Task: estimate the r2SCAN on HSE06 geometries result for the Mn–Be complex (Mn_{Ga}–Be_{i}) in GaN (charge +2, spin 2, about Cs symmetry, nucleus: Ga with 4 N at 1.94 to 1.95 Å, 3.18 Å from the atom with the most spin, mean of 2 alike).
Answer: quadrupole coupling eQVzz/h of ⁶⁹Ga 3.60 MHz and net spin on the atom (in its Voronoi cell) 0.011 electrons